First-principles data

[hybrid DFT (HSE06)] beta-Si₃N₄ (space group P6₃/m), P–Ge complex (PSi–GeSi), charge 0, spin 1/2, about C1 symmetry, nucleus: N with 2 Si at 1.70 to 1.71 Å and 1 Ge at 1.86 Å, 1.86 Å from the atom with the most spin (remark: this charge is never the stable one): PAW-sphere p spin population of the atom = 0.014 electrons